First-principles data

Task: estimate the DFT-r2SCAN result for Pd₂AgSn₈ in C2/m, #12.
Answer: interband ε2 (0.5 eV) 119, interband ε2 (0.75 eV) 80, interband ε2 (1 eV) 66, interband ε2 (1.25 eV) 51, interband ε2 (1.5 eV) 42 and interband ε2 (2 eV) 24